Calculated properties

Compound & Symmetry & System & Method & Magnetic moment [μB per atom] & measured \\
\hline
LiMnAu2 & Fm-3m, No. 225 & - & WC & 1.02 & - \\
DyCu2Si2 & I4/mmm, No. 139 & -1% uniaxial strain parallel to [001] & PBEsol+SOC & 0.92 & - \\
Cd2FeHgTe4 & Pmm2, No. 25 & +1.5% uniaxial strain parallel to [010] & r2SCAN meta-GGA & 0.00 & - \\
Cs2MnF2Cl4 & I4/mmm & - & GGA-PBEsol & 0.33 & - \\
MnGa2 & P4/mmm & - & r2SCAN+SOC & 0.70 & - \\
wolframite nickel(II) tungstate & - & magnetic moments in a 90° spiral & r2SCAN meta-GGA & 0.00 & - \\
VReFe4 & F-43m, No. 216 & - & BEEF-vdW & 0.95 & - \\
La2FeGe4 & Amm2, No. 38 & - & AM05+U & 0.23 & - \\
alpha′-CoFe & - & - & HSE12s & 2.50 & saturation moment per atom 2.35 μB (CuZn type, 0 K, ordered state) \\
Fe5Al2 & R-3m, No. 166 & - & GGA-PBEsol & 1.43 & - \\
Fe3As & Pm-3n, No. 223 & - & HSE06 hybrid DFT & 2.22 & - \\
BaIrPtO6 & P312 & +1% biaxial strain in the (0001) plane & r2SCAN+rVV10 & 0.33 & - \\